DFT results

crystal	case	theory	remark	result
(2×1) phase of H-covered Si(001)	reaction SiHCl(g) + H* → SiH2Cl* (insertion in a surface bond) at a surface Si atom, 2.36 nm² simulation cell	r2SCAN+rVV10	not checked against measurements	adsorption energy prior to reaction, negative for binding -0.92 eV; reaction energy ΔE, separated reactants → product -2.52 eV
hydroxylated α-cristobalite SiO2(101) with 4.9 single silanols per nm²	etch step (*O)3Si(CH3) + O(g) → (*O)3Si(CH2•) + OH(g) (O• taking H), in-plane supercell area: 1.63 nm2	RPBE//r2SCAN+rVV10	not checked against measurements	pre-reaction adsorption energy, negative for a bound state -0.09 eV; reaction energy from the separated reactants to the separated products -0.14 eV